DFT results

* Ag2WO4 in P-1, element: W: DFT-r2SCAN average screening contribution to the W 4f7/2 shift 1.26 eV